DFT results

- Cu₄TiTe₄ (I4̄2m): PET-OMat-S (machine-learned potential) enthalpy of formation -0.29 eV atom⁻¹
- Sc₂SnSi₃O₁₁ (P1), constrained to the Al₂SnSi₃O₁₁ lattice: r2SCAN+D3(BJ) nearest-neighbor distance averaged over all atoms 1.703 Å, ⟨dNN⟩ (Sc site, 5-fold coordination) 2.020 Å
- ordered Al₀.₂₅In₀.₇₅Te₂ (Cm): optPBE-vdW electronic DOS in a window of about ±0.4 eV centered on the Fermi energy 0.248 states/eV per atom
- ordered CaHf₀.₅Zr₀.₅P₂ (P2/m): DFT-HSE06 calculated band gap Eg 0.00 eV
- ordered Pd₃In₁.₅Ga₀.₅Mg (Cmmm): SevenNet-l3i5 (machine-learned potential) (remark: doubtful: it relaxed to a cell whose proportions differ from the given one's by over 8%) volume 16.9 Å³/atom
- Mn₇Al₂ (P3̄m1): DFT-PBEsol (remark: doubtful) calculated band gap Eg 0.00 eV
- PtPd₃Mn₄ (I4/mmm), -1.2% axial strain in the [100] direction: DFT-r2SCAN lattice constant c 14.30 Å, D_calc 10.31 g/cm3, nearest-neighbor distance averaged over all atoms 2.695 Å, minimum first-shell distance around Mn 2.695 Å, longest Mn–X distance (X = first-shell neighbor) 2.876 Å, mean transverse normal strain 0.396 %
- Sn₃SeS₅ (R3): optB88-vdW enthalpy of formation -0.44 eV atom⁻¹
- Ge4As7N (R3), on the lattice of Si4As7N: vdW-DF-cx electronic DOS in a window of about ±0.4 eV centered on the Fermi energy 0.267 states/eV per atom
- BaLaRuO₄ (I4mm): DFT-PBEsol volume 14.1 Å³/atom
- Fr₂K₂OBrCl (I4mm): DFT-PBEsol B0 13 GPa
- NiSiO3 (R-3): DFT-PBEsol magnetic moment per atom 0.40 μB/atom
- KYO₂ (P6₃/mmc): optPBE-vdW volume 16.4 Å³/atom
- Ni₈Sn (I4/mmm), +3% isotropic strain within the (001) plane: DFT-PBEsol lowest q = 0 optical phonon frequency ν_opt (minus sign if imaginary) 121.3 cm⁻¹
- Ag2CdVTe4 (I-42m): DFT-PBEsol electronic DOS in a window of about ±0.2 eV centered on the Fermi energy 0.384 states/eV per atom, spin polarisation of the electronic states near the Fermi level 98.48 %, shear modulus (VRH average) 9.32 GPa, Young's modulus (Voigt–Reuss–Hill average) 26.27 GPa, single-crystal elastic constant C11 59.95 GPa, single-crystal elastic constant C12 46.14 GPa
- Y₂Ag₂Ga (Cmmm): MACE-MPA-0 (machine-learned potential) lowest q = 0 optical phonon frequency ν_opt (minus sign if imaginary) 60.01 cm⁻¹
- CuPt-ordered In₀.₅Al₀.₅P (R3m), under 3 GPa pressure: RS-DDH calculated band gap Eg 1.92 eV; vs experimental value: In0.5Al0.5P (alloy, F-43m): smallest direct gap = 2.61 eV (film, 6e+17 carriers per cm³, p-type cladding layer in laser structure, photoreflectance)
- Y2MoAl3 (R-3m): DFT-HSE06 electronic DOS in a window of about ±0.2 eV centered on the Fermi energy 0.572 states/eV per atom
- SrSb2Sc2O7 (R32): AM05 (remark: doubtful: it includes the strain energy of another functional's geometry) enthalpy of formation -2.39 eV atom⁻¹
- AgInSeS (I2₁2₁2₁): DFT-r2SCAN enthalpy of formation -0.56 eV atom⁻¹
- HgGeF6 (R-3): RPA@r2SCAN (remark: doubtful: it includes the strain energy of another functional's geometry) enthalpy of formation -2.17 eV atom⁻¹
- TiSiC₂ (P3m1), under 12 GPa pressure: DFT-HSE06 calculated band gap Eg 1.68 eV
- InAl₅As₃P₃ (P3m1): DFT-PBEsol calculated minimum vertical band gap 1.191 eV
- Ti₃Cu (P4/mmm): WC electronic DOS in a window of about ±0.2 eV centered on the Fermi energy 0.935 states/eV per atom, average band velocity magnitude at EF 2.131 10⁵ m/s
- PbNbP₂O₈ (C2/m): TM volume 13.6 Å³/atom
- MgSnF6 (Fm-3m): mBEEF volume 15.3 Å³/atom
- MgCd₂WN₄ (I4̄2m): DFT-PBEsol volume 14.4 Å³/atom
- Ba₂Au (R3̄m): DFT-PBEsol intrinsic resistivity at 300 K 44.1 uOhm cm
- ZrNbAl₄ (F4̄3m): PET-MAD-S 1.6 (machine-learned potential) lowest q = 0 optical phonon frequency ν_opt (minus sign if imaginary) 162.6 cm⁻¹
- ZrTa₂Rh₉ (P3̄m1): r2SCAN+SOC electronic DOS in a window of about ±0.4 eV centered on the Fermi energy 0.634 states/eV per atom
- ordered CuIn₀.₅Ga₀.₅Se₁.₅S₀.₅ (P1): DFT-r2SCAN average electron effective mass 0.07 m0
- Sc₆CuAuIn₄ (I4/mmm): SG4 electronic DOS in a window of about ±0.4 eV centered on the Fermi energy 0.826 states/eV per atom